With HSE, we obtain for O interstitial near the amorphous ZrO2/amorphous Al2O3 interface (amorphous ZrO2 layer, 5.3 Å away from interface 1, bonded to 3 zirconium atom(s) when the charge is +2 and 3 when it is -2) (remark: one site in one model; not converged with the cell's size; its depth differs with its charge; this method missed its lab check) a transition level above valence band of amorphous ZrO2 (0/-2) of 2.06 eV, a transition level below conduction band of amorphous ZrO2 (0/-2) of 3.00 eV, a transition level above valence band of amorphous Al2O3 (0/-2) of 2.09 eV and a transition level below conduction band of amorphous Al2O3 (0/-2) of 3.35 eV.